| Formula | Method | Result |
|---|---|---|
| Fd-3m SrPd2(111) on R-3c Al2O3(0001) | r2SCAN+rVV10 | shortest film–substrate distance 2.34 Å; dipole potential step across the interface 0.467 eV |
| cubic Au(100) on a cubic NaBr(100) substrate | r2SCAN+rVV10 | shortest film–substrate distance 3.24 Å; dipole potential step across the interface 0.961 eV |
| hexagonal LaGa2(10-11) on a rhombohedral AgScO2(01-12) substrate, lattice match 2 | r2SCAN+rVV10 | shortest film–substrate distance 1.95 Å; dipole potential step across the interface 0.170 eV |
| cubic NbN(100) on an orthorhombic Rb2P3(011) substrate | r2SCAN+rVV10 | shortest film–substrate distance 2.65 Å; dipole potential step across the interface 1.10 eV |
| cubic YZn(111) on an orthorhombic PbCl2(001) substrate | r2SCAN+rVV10 | shortest film–substrate distance 2.62 Å; dipole potential step across the interface -1.23 eV |
| tetragonal MnAl(201) on a cubic InSb(110) substrate | r2SCAN+rVV10 | shortest film–substrate distance 2.64 Å; dipole potential step across the interface 0.0736 eV |
| HfO2(110) [Pca2_1] on a cubic C(110) substrate, lattice match 2 | r2SCAN+rVV10 | shortest film–substrate distance 1.32 Å |
| hexagonal AlN(0001)A on a cubic HfO2(111) substrate | r2SCAN+rVV10 | shortest film–substrate distance 1.81 Å |
| hexagonal WN(0001) on a cubic CsPbF3(100) substrate | r2SCAN+rVV10 | shortest film–substrate distance 2.04 Å; dipole potential step across the interface 1.92 eV |
| cubic AuZn(110) on a tetragonal MgH2(110) substrate | r2SCAN+rVV10 | shortest film–substrate distance 1.74 Å; dipole potential step across the interface 0.774 eV |
| orthorhombic V3B4(001) on a rhombohedral RbLuS2(0001) substrate, lattice match 3 | r2SCAN+rVV10 | shortest film–substrate distance 3.56 Å; dipole potential step across the interface 2.45 eV |
| orthorhombic Pd2B(110) on an orthorhombic FeAs2(001) substrate, lattice match 3 | r2SCAN+rVV10 | shortest film–substrate distance 2.00 Å; dipole potential step across the interface -0.154 eV |